According to r2SCAN and r2SCAN+rVV10, As$_{2}$Se$_{2}$Te in R3m, no. 160 has a max. EO coefficient r$_{ij}$ of 17.1 pm/V, a largest EO figure of merit n³r of 2568 pm/V and a maximum electro-optic figure of merit n³r/ε (ε along the field) of 26.5 pm/V.

According to r2SCAN+rVV10, BiAs2S4 in P1 has a calculated band gap of 1.44 eV.

According to r2SCAN+SOC, CuPS3 in P42/mnm (remark: The undoped crystal's own electrons and holes change the coefficient by 10 μV/K or more up to 10¹⁸ per cm³ at 900 K, and the second set's often at heavier doping and lower temperature too. Those values hang on the gap, and on giving electrons and holes the same relaxation time. r2SCAN usually makes a gap too narrow. HSE06 gives these bands a gap of 2.23 eV) has an undoped electrical conductivity over relaxation time at 900 K of 0.0020 ×10¹⁸ per Ω m s.

According to r2SCAN, GaNd$_{3}$NiS$_{7}$ in P6$_{3}$, no. 173 (at 600 K) has a median phonon MFP for thermal transport of 16 nm, a median v$_{g}$ (heat carriers) of 2.2 km s⁻¹ and a median phonon lifetime (heat-carrying modes) of 6.4 ps.

According to r2SCAN+SOC, electrons in Mg2ZnTeO6 in R3 has a Seebeck coefficient S at T = 600 K and doping concentration 1e+18 cm⁻³ of -461 uV/K, a Seebeck coefficient S at T = 600 K and doping concentration 1e+19 cm⁻³ of -267 uV/K and a Seebeck coefficient S at T = 600 K and doping concentration 1e+20 cm⁻³ of -103 uV/K.

According to r2SCAN and r2SCAN+rVV10, CdMgSe$_{2}$ in P-4m2, no. 115 has a highest polar longitudinal optical phonon frequency of 323 cm-1.

According to r2SCAN+SOC, holes in AlTaS4 in P2/m (remark: The undoped crystal's own electrons and holes change the coefficient by 10 μV/K or more up to 10¹⁸ per cm³ at 300 K, up to 10²⁰ at 600 K and up to 10²⁰ at 900 K, and the second set's often at heavier doping and lower temperature too. Those values, of which some even have their sign reversed, hang on the gap, and on giving electrons and holes the same relaxation time. r2SCAN usually makes a gap too narrow. HSE06 gives these bands a gap of 0.55 eV) has a Seebeck coefficient S at T = 900 K and doping concentration 1e+18 cm⁻³ of -85 uV/K, a Seebeck coefficient S at T = 900 K and doping concentration 1e+19 cm⁻³ of -63 uV/K, a Seebeck coefficient S at T = 900 K and doping concentration 1e+20 cm⁻³ of 135 uV/K and a Seebeck coefficient S at T = 900 K and doping concentration 1e+21 cm⁻³ of 150 uV/K.

At the r2SCAN+rVV10 level, GaPSSi in P3m1, no. 156 shows an rms atomic displacement of gallium per Cartesian direction at 0 K of 0.044 Å, an rms atomic displacement of silicon per Cartesian direction at 0 K of 0.050 Å, an rms atomic displacement of phosphorus per Cartesian direction at 0 K of 0.050 Å and an rms atomic displacement of sulfur per Cartesian direction at 0 K of 0.051 Å.

At the HSE06+SOC level, mobile electrons in BiMgPSr$_{2}$ in Cmc2$_{1}$, no. 36 shows a Seebeck coefficient S at T = 900 K and doping concentration 1e+18 cm⁻³ of -531 uV/K, a Seebeck coefficient S at T = 900 K and doping concentration 1e+19 cm⁻³ of -344 uV/K, a Seebeck coefficient S at T = 900 K and doping concentration 1e+20 cm⁻³ of -169 uV/K and a Seebeck coefficient S at T = 900 K and doping concentration 1e+21 cm⁻³ of -74 uV/K.

At the r2SCAN level, BaF$_{2}$O$_{7}$Si$_{2}$Y$_{2}$ in P-1, no. 2 shows a highest polar longitudinal optical phonon frequency of 1080 cm-1.

According to r2SCAN, Ba$_{3}$SiO$_{5}$ (tribarium silicate) in I4/mcm, no. 140 has an a-axis CTE at room temperature of 27.0 ×10⁻⁶ K⁻¹, a b-axis CTE at room temperature of 27.0 ×10⁻⁶ K⁻¹ and a linear thermal expansion coefficient along the c axis at room temperature of 0.0 ×10⁻⁶ K⁻¹.

According to r2SCAN, GeO$_{5}$Sr$_{3}$ in I4cm, no. 108 has a square of the largest thickness-shear coupling factor k of 4.0 %, a maximum clamped-film piezoelectric constant e$_{31}$,f of 0.67 C m⁻² and an energy harvesting figure of merit in the optimum orientation of 2.3 GPa.